Calculations on ordered PbS0.5Se0.5 [Imma, no. 74] with DFT-PBEsol yield a crystal density of 8.079 g/cc, a mean NN distance of 2.980 Å, a cell parameter a of 8.485 Å, a lattice parameter b of 12.00 Å and a unit-cell edge length c of 8.486 Å.

With DFT-r2SCAN, we obtain for half-Heusler ZrCoBi (+1.5% equibiaxial strain in (110)) a crystal density of 9.902 g/cc, a mean NN distance of 2.671 Å, a min. Bi–1NN distance of 2.682 Å, a largest Bi–ligand distance in the first coordination shell of 2.708 Å and an out-of-plane strain ε⊥ for the (110) orientation of -1.169 %.

With PBE+D3(BJ), we obtain for ordered In0.75Ga0.25Te [P3m1, no. 156] a crystal density of 5.651 g/cc, a mean NN distance of 2.761 Å, a cell parameter a of 4.249 Å, a unit-cell edge length c of 17.38 Å and a ⟨d⟩ from the Te site to its 3 NNs of 2.818 Å.

Calculations on MnNiSb2S6 [C2, no. 5] with rev-vdW-DF2 yield a crystal density of 4.479 g/cc, a mean NN distance of 2.365 Å, a cell parameter a of 6.364 Å, a lattice parameter b of 10.78 Å, a unit-cell edge length c of 6.332 Å and an angle β between the conventional lattice vectors a and c of 110.3 degrees.